crystal  case  theory  remark  result
aqueous C10H8N2  singlet; ligand, in any protonation state: 2,2′-bipyridine  B3LYP-D4/C-PCM with no outer waters  -  vibrational zero-point energy 414.4 kJ/mol
aqueous CH3S⁻  singlet; ligand, in any protonation state: methanethiolate  B3LYP-D4/C-PCM with no outer waters  -  vibrational zero-point energy 94.8 kJ/mol
[CdCl<sub>4</sub>]2- in aqueous media  four-coordinate tetrahedral, total spin 0  B3LYP-D4/C-PCM with no outer waters  -  vibrational zero-point energy 7.5 kJ/mol; harmonic Cd–ligand symmetric stretching frequency 234 cm^-1; coordination number of Cd 4
[GeCl<sub>6</sub>]2- in aqueous media  octahedral, spin multiplicity 1  B3LYP-D4/C-PCM with no outer waters  -  vibrational zero-point energy 17.5 kJ/mol; harmonic Ge–ligand symmetric stretching frequency 287 cm^-1; coordination number of Ge 6
monoanion [AuI<sub>2</sub>]⁻ in water solution  linearly coordinated, singlet spin state  B3LYP-D4/C-PCM with no outer waters  -  vibrational zero-point energy 2.5 kJ/mol; harmonic Au–ligand symmetric stretching frequency 138 cm^-1; coordination number of Au 2
[WO<sub>3</sub>(O<sub>2</sub>)]2- in aqueous media  roughly trigonal bipyramidal, singlet, ligand bound by 2 O; ligand, in any protonation state: peroxide  B3LYP-D4/C-PCM with no outer waters  -  vibrational zero-point energy 34.3 kJ/mol; coordination number of W 5
[VF<sub>6</sub>]³⁻ anion in water  geometry: octahedral, multiplicity: 3  B3LYP-D4/C-PCM with no outer waters  -  vibrational zero-point energy 25.1 kJ/mol; harmonic V–ligand symmetric stretching frequency 463 cm^-1; coordination number of V 6
[MnO<sub>4</sub>]2- in aqueous media  tetrahedral, doublet  B3LYP-D4/C-PCM with no outer waters  -  vibrational zero-point energy 28.2 kJ/mol; harmonic Mn–ligand symmetric stretching frequency 863 cm^-1; coordination number of Mn 4
aqueous [Fe(CN)6]⁴⁻  octahedral, singlet, ligand bound by 6 C; ligand, in any protonation state: cyanide  B3LYP-D4/C-PCM with no outer waters  -  vibrational zero-point energy 129.1 kJ/mol; coordination number of Fe 6
aqueous [GaF5]²⁻  trigonal bipyramidal, singlet  B3LYP-D4/C-PCM with no outer waters  -  vibrational zero-point energy 22.7 kJ/mol; coordination number of Ga 5
[MoF<sub>6</sub>]³⁻ anion in water  octahedral, spin multiplicity 4  B3LYP-D4/C-PCM with no outer waters  -  vibrational zero-point energy 24.1 kJ/mol; harmonic Mo–ligand symmetric stretching frequency 466 cm^-1; coordination number of Mo 6
[Fe(C<sub>2</sub>O<sub>4</sub>)<sub>3</sub>]³⁻ anion in water  distorted octahedral, sextet, ligand bound by 6 carboxyl O; ligand, in any protonation state: oxalate  B3LYP-D4/C-PCM with no outer waters  -  vibrational zero-point energy 205.8 kJ/mol; coordination number of Fe 6
aqueous [SnCl3]⁻  trigonal pyramidal, singlet  B3LYP-D4/C-PCM with no outer waters  -  vibrational zero-point energy 5.8 kJ/mol; harmonic Sn–ligand symmetric stretching frequency 247 cm^-1; coordination number of Sn 3
monoanion [Al(C<sub>10</sub>H<sub>12</sub>N<sub>2</sub>O<sub>8</sub>)]⁻ in water solution  distorted octahedral, singlet, ligand bound by 2 amine N and 4 carboxyl O; ligand, in any protonation state: ethylenediaminetetraacetate  B3LYP-D4/C-PCM with no outer waters  -  vibrational zero-point energy 635.6 kJ/mol; coordination number of Al 6
monoanion [RuO<sub>4</sub>]⁻ in water solution  tetrahedral, doublet  B3LYP-D4/C-PCM with no outer waters  -  vibrational zero-point energy 28.2 kJ/mol; harmonic Ru–ligand symmetric stretching frequency 905 cm^-1; coordination number of Ru 4
[TaOF<sub>5</sub>]2- in aqueous media  octahedral, spin multiplicity 1  B3LYP-D4/C-PCM with no outer waters  -  vibrational zero-point energy 30.8 kJ/mol; coordination number of Ta 6
[Cu(CN)<sub>3</sub>]2- in aqueous media  trigonal planar, singlet, ligand bound by 3 C; ligand, in any protonation state: cyanide  B3LYP-D4/C-PCM with no outer waters  -  vibrational zero-point energy 56.5 kJ/mol; coordination number of Cu 3
[MnF<sub>5</sub>]2- in aqueous media  square pyramidal, quintet  B3LYP-D4/C-PCM with no outer waters  -  vibrational zero-point energy 22.6 kJ/mol; harmonic Mn–ligand symmetric stretching frequency 512 cm^-1; coordination number of Mn 5
[LaF<sub>6</sub>]³⁻ anion in water  octahedral, spin multiplicity 1  B3LYP-D4/C-PCM with no outer waters  -  vibrational zero-point energy 13.6 kJ/mol; harmonic La–ligand symmetric stretching frequency 347 cm^-1; coordination number of La 6
monoanion [Ga(C<sub>10</sub>H<sub>12</sub>N<sub>2</sub>O<sub>8</sub>)]⁻ in water solution  distorted octahedral, singlet, ligand bound by 2 amine N and 4 carboxyl O; ligand, in any protonation state: ethylenediaminetetraacetate  B3LYP-D4/C-PCM with no outer waters  -  vibrational zero-point energy 630.5 kJ/mol; coordination number of Ga 6
monoanion [PbF<sub>3</sub>]⁻ in water solution  trig. pyramidal, 2S + 1 = 1  B3LYP-D4/C-PCM with no outer waters  -  vibrational zero-point energy 8.2 kJ/mol; harmonic Pb–ligand symmetric stretching frequency 359 cm^-1; coordination number of Pb 3
[MoF<sub>6</sub>]2- in aqueous media  geometry: octahedral, multiplicity: 3  B3LYP-D4/C-PCM with no outer waters  -  vibrational zero-point energy 24.1 kJ/mol; harmonic Mo–ligand symmetric stretching frequency 568 cm^-1; coordination number of Mo 6
[CeF₆]3- in aqueous media  octahedral, doublet  B3LYP-D4/C-PCM with no outer waters  -  vibrational zero-point energy 15.1 kJ/mol; harmonic Ce–ligand symmetric stretching frequency 369 cm^-1; coordination number of Ce 6
monoanion [RuOF<sub>5</sub>]⁻ in water solution  octahedral, spin multiplicity 1  B3LYP-D4/C-PCM with no outer waters  a closed shell was kept, though an open one is lower  vibrational zero-point energy 35.1 kJ/mol; coordination number of Ru 6
[SeO<sub>4</sub>]2- in aqueous media  four-coordinate tetrahedral, total spin 0  B3LYP-D4/C-PCM with no outer waters  -  vibrational zero-point energy 29.2 kJ/mol; harmonic Se–ligand symmetric stretching frequency 792 cm^-1; coordination number of Se 4
monoanion [NbCl<sub>6</sub>]⁻ in water solution  octahedral, spin multiplicity 1  B3LYP-D4/C-PCM with no outer waters  -  vibrational zero-point energy 18.3 kJ/mol; harmonic Nb–ligand symmetric stretching frequency 356 cm^-1; coordination number of Nb 6